Simulation summary

Sc3PtIn2 [No. 65] | r²SCAN | average Bader charge of Sc: 1.48 e | average Bader charge of Pt: -2.27 e | average Bader charge of In: -1.09 e
La2Ni4GeSi3 [No. 115] | r²SCAN | average Bader charge of La: 1.53 e | average Bader charge of Ni: -0.56 e | average Bader charge of Ge: -0.21 e | average Bader charge of Si: -0.20 e